PBE0-D3(BJ)/SMD//B3LYP-D4 with 12 explicit outer waters gives the deprotonation of aqueous [Co(NH3)5(H2O)]³⁺ to give [Co(NH3)5(OH)]²⁺ and H⁺ (remark: the same calculation in ωB97M-V/SMD missed its lab check; the method's mean absolute error on like measurements is 2.2 log units) a pKa at 25 °C of 1.2.
PBE0-D3(BJ)/SMD//B3LYP-D4 with no outer waters and a literature proton hydration energy gives the acid ionization [AuCl3(H2O)](aq) ⇌ H⁺(aq) + [AuCl3(OH)]⁻(aq) (remark: the same calculation in ωB97M-V/SMD missed its lab check; the method's mean absolute error on like measurements is 4.1 log units) a pKa at 25 °C of -2.1.
ωB97M-V/SMD//B3LYP-D4 with 12 explicit outer waters plus a DLPNO-CCSD(T) correction found without them gives the acid ionization [SnF(OH)3(H2O)2](aq) ⇌ H⁺(aq) + [SnF(OH)4(H2O)]⁻(aq) (remark: the same calculation in ωB97M-V/SMD missed its lab check; the method's mean absolute error on like measurements is 1.9 log units) a pKa at 25 °C of 2.3.
DLPNO-CCSD(T)/CBS//B3LYP-D4 plus ωB97M-V/SMD solvation with no outer waters and a literature proton hydration energy gives the aqueous equilibrium [SiF3(OH)2]⁻ + H2O ⇌ [SiF3(OH)3]²⁻ + H⁺ (remark: the same calculation in ωB97M-V/SMD missed its lab check; the method's mean absolute error on like measurements is 4.4 log units) a pKa at 25 °C of 23.7.
ωB97M-V/SMD//B3LYP-D4 with 12 explicit outer waters predicts that the aqueous deprotonation with ligand loss [Zn(HO2)(H2O)5]⁺ → [Zn(HO2)(OH)(H2O)3] + H2O + H⁺ (ligand, in any protonation state: peroxide) (remark: this method missed its lab check; the method's mean absolute error on like measurements is 1.6 log units) has a pKa at 25 °C of 9.3 and a standard Gibbs energy of reaction at 25 °C of 53.2 kJ/mol.
LC-ωPBE-D3(BJ)/SMD//B3LYP-D4 with no outer waters and a literature proton hydration energy predicts that the loss of H⁺ and H2O from [Cd(H2O)7]²⁺ to give [Cd(OH)(H2O)5]⁺ in aqueous solution (remark: the same calculation in ωB97M-V/SMD missed its lab check; the method's mean absolute error on like measurements is 4.1 log units) has a pKa at 25 °C of 9.5.
ωB97M-V/SMD//B3LYP-D4 with 12 explicit outer waters gives the acid dissociation [Ni(H3SiO4)(H2O)5]⁺ ⇌ [Ni(H3SiO4)(OH)(H2O)4] + H⁺ in water (ligand, in any protonation state: silicate) (remark: this method missed its lab check; the method's mean absolute error on like measurements is 1.6 log units) a pKa at 25 °C of 9.0 and a standard Gibbs energy of reaction at 25 °C of 51.2 kJ/mol.
PBE0-D3(BJ)/SMD//B3LYP-D4 with no outer waters and a literature proton hydration energy predicts that the aqueous equilibrium [Ce(HO2)2(H2O)5]⁺ ⇌ [Ce(HO2)2(OH)(H2O)4] + H⁺ (ligand, in any protonation state: peroxide) (remark: the same calculation in ωB97M-V/SMD missed its lab check; the method's mean absolute error on like measurements is 4.1 log units) has a pKa at 25 °C of 15.7.
ωB97M-V/SMD//B3LYP-D4 with 12 explicit outer waters gives the loss of H⁺ and H2O from [Ce(C2H3O2)(H2O)7]²⁺ to give [Ce(C2H3O2)(OH)(H2O)5]⁺ in aqueous solution (ligand, in any protonation state: acetate) (remark: this method missed its lab check; the method's mean absolute error on like measurements is 1.6 log units) a pKa at 25 °C of 7.3 and a standard Gibbs energy of reaction at 25 °C of 41.9 kJ/mol.
ωB97M-V/SMD//B3LYP-D4 with no outer waters and a literature proton hydration energy predicts that the deprotonation of aqueous [Cr(C3H4N2)(H2O)5]³⁺ to give [Cr(C3H4N2)(OH)(H2O)4]²⁺ and H⁺ (ligand, in any protonation state: imidazole) (remark: this method missed its lab check; the method's mean absolute error on like measurements is 4.1 log units) has a pKa at 25 °C of -4.4 and a standard Gibbs energy of reaction at 25 °C of -25.1 kJ/mol.
ωB97M-V/SMD//B3LYP-D4 with no outer waters and a literature proton hydration energy predicts that the aqueous equilibrium [MnF3(H2O)3]⁻ ⇌ [MnF3(OH)]²⁻ + 2 H2O + H⁺ (remark: this method missed its lab check; the method's mean absolute error on like measurements is 4.1 log units) has a pKa at 25 °C of 9.9 and a standard Gibbs energy of reaction at 25 °C of 56.6 kJ/mol.
DLPNO-CCSD(T)/CBS//B3LYP-D4 plus ωB97M-V/SMD solvation with no outer waters and a literature proton hydration energy gives the deprotonation of aqueous [Rh(H2O)6]³⁺ to give [Rh(OH)(H2O)5]²⁺ and H⁺ (remark: the same calculation in ωB97M-V/SMD missed its lab check; the method's mean absolute error on like measurements is 4.4 log units) a pKa at 25 °C of -5.2.
DLPNO-CCSD(T)/CBS//B3LYP-D4 plus ωB97M-V/SMD solvation with no outer waters and a literature proton hydration energy predicts that the aqueous equilibrium [NbO(O2)2(H2O)2]⁻ ⇌ [NbO(O2)2(OH)]²⁻ + H2O + H⁺ (ligand, in any protonation state: peroxide) (remark: the same calculation in ωB97M-V/SMD missed its lab check; the method's mean absolute error on like measurements is 4.4 log units) has a pKa at 25 °C of 6.5.
ωB97M-V/SMD//B3LYP-D4 with 12 explicit outer waters gives the reaction C3H5N2⁺(aq) ⇌ C3H4N2(aq) + H⁺(aq) (ligand, in any protonation state: pyrazole) (remark: the method's mean absolute error on like measurements is 1.1 log units; a structure keeps a stray imaginary mode) a pKa at 25 °C of 2.6 and a standard Gibbs energy of reaction at 25 °C of 14.7 kJ/mol.
ωB97M-V/SMD//B3LYP-D4 with no outer waters and a literature proton hydration energy predicts that the aqueous equilibrium [Mn(C3H4N2)(H2O)5]²⁺ ⇌ [Mn(C3H4N2)(OH)(H2O)4]⁺ + H⁺ (ligand, in any protonation state: imidazole) (remark: this method missed its lab check; the method's mean absolute error on like measurements is 4.1 log units) has a pKa at 25 °C of 10.6 and a standard Gibbs energy of reaction at 25 °C of 60.6 kJ/mol.
PBE0-D3(BJ)/SMD//B3LYP-D4 with 12 explicit outer waters gives the acid ionization [RuF3(H2O)3](aq) ⇌ H⁺(aq) + [RuF3(OH)(H2O)2]⁻(aq) (remark: the same calculation in ωB97M-V/SMD missed its lab check; the method's mean absolute error on like measurements is 2.2 log units) a pKa at 25 °C of 5.1.